Crystal	Space group	Case	Theory	Remark	Result
In2GaBSb4	Pmm2	neutral Ga vacancy, 32-atom cell	HSE06	-	DOS near EF (about ±0.4 eV) 0.283 states/eV per atom
Zr2Ni3	Cmce	-	r2SCAN	-	DOS near EF (about ±0.4 eV) 0.950 states/eV per atom
Ba2UCoS6	Fm-3m	-	PBEsol	-	DOS near EF (about ±0.4 eV) 0.629 states/eV per atom; spin polarization near EF 53.99 %; maximum atom-resolved spin moment 0.566 μ_B
Cu2ZnAlTe4	I-42m	-	LDA	-	DOS near EF (about ±0.4 eV) 0.452 states/eV per atom
Co3Zn2Ge2	R-3m	Pd substituting for Co (11-fold site), 1 in 12	HSE06	-	DOS near EF (about ±0.4 eV) 0.353 states/eV per atom
Y4O	Pm-3m	-	HSE06	-	DOS near EF (about ±0.4 eV) 1.039 states/eV per atom
Nb5B2As	Fmmm	-	rev-vdW-DF2	-	DOS near EF (about ±0.4 eV) 0.321 states/eV per atom
Hf4SSe6Te	P3m1	neutral V_Se (site 5 of 6), 36 atoms/cell	rVV10	-	DOS near EF (about ±0.4 eV) 0.359 states/eV per atom
MoFeIr6	P4/mmm	-	PBEsol+SOC	not the ground state	DOS near EF (about ±0.4 eV) 0.900 states/eV per atom; maximum atom-resolved spin moment 2.806 μ_B; max. abs. orbital moment on a single atom 0.093 μ_B
fluorite-type PuH2	-	-	LDA	not the ground state	DOS near EF (about ±0.4 eV) 1.926 states/eV per atom; spin polarization near EF 84.17 %; maximum atom-resolved spin moment 5.031 μ_B
Ba6PdAg5	C2/m	-	r2SCAN	-	DOS near EF (about ±0.4 eV) 0.770 states/eV per atom
ScHfIrRh	F-43m	Ru_Rh, 1 out of 8	r2SCAN+rVV10	-	DOS near EF (about ±0.4 eV) 0.578 states/eV per atom
Sr2Rh2Ga3	C2/m	Ni_Rh, 1 out of 8	r2SCAN+rVV10	doubtful: the cells may differ in a second way, such as a distortion that only some of them made, so their differences needn't come from the stated change	DOS near EF (about ±0.4 eV) 0.405 states/eV per atom
Au3Ag7Ga	P3	-	PBEsol	-	DOS near EF (about ±0.4 eV) 0.287 states/eV per atom
In3Ga3Se8	R-3m	S_Se (next to 2 Ga and 2 In), 1 out of 16	BEEF-vdW	-	DOS near EF (about ±0.4 eV) 0.274 states/eV per atom
Sc2IrPd3Si4	C222	Ag_Pd (4-fold site), 1 out of 9	PBEsol	-	DOS near EF (about ±0.4 eV) 0.441 states/eV per atom